Computed values

crystal  space group  system  method  remark  result
Au7Ag2In2  C2/m  -  HSE06  -  density of states within about 0.4 eV of the Fermi level 0.268 states/eV per atom
tetragonal In$_8$Zn  #139  -  PET-OMAD-S (machine-learned potential)  without LO-TO splitting  highest zone-center phonon 105 cm⁻¹
hexagonal Cu$_{10}$Sn$_3$  #176  Mn substitutional on Cu (MnCu) (site 1 of 4), 1 in 20  r2SCAN+rVV10  -  density of states within about 0.4 eV of the Fermi level 0.235 states/eV per atom; spin polarisation near the Fermi level -10.02 %; net spin moment of the cell 4.088 μB; largest spin moment on one atom 4.053 μB
BaLa2Pt  R-3m  (11-20) surface, 10.6 Å film  HSE06  -  work function 2.6 eV
monoclinic Ge$_5$Si  #12  P substitutional on Si (PSi), 1 in 6  GFN1-xTB (tight binding)  -  calculated gap between filled and empty levels 0.000 eV
orthorhombic Pd$_4$Pt$_5$ (010) surface  #71  12.4 Å film  r2SCAN  -  mean distance to the nearest neighbour 2.703 Å; distance between the film's outermost nuclei 11.20 Å; shortest distance between two atoms 2.678 Å
rhombohedral Al$_6$GaP$_7$  #146  Ti substitutional on Al (TiAl) (site 2 of 2), 1 in 12  DD-PBE0  -  calculated gap between filled and empty levels 1.142 eV; net spin moment of the cell 1 μB; largest spin moment on one atom 0.801 μB
Mg4Mn3CdS4Te4  Cm  -  PBEsol  -  calculated band gap 0.9 eV
orthorhombic nickel arsenic sulfide (NiAsS)  #29  (100) slab, 11.2 Å film  r2SCAN+SOC  -  density of states within about 0.2 eV of the Fermi level 0.454 states/eV per atom
rock-salt GaTe  Fm-3m  Br substituting for Te, 1 in 27  N12  doubtful  density of states within about 0.4 eV of the Fermi level 0.462 states/eV per atom
monoclinic Br$_4$HgTl$_2$ (001) surface  #12  7.7 Å film  r2SCAN  -  ionization energy 6.0 eV
hexagonal LaSiZn  #194  -  PBEsol  -  bulk modulus 84 GPa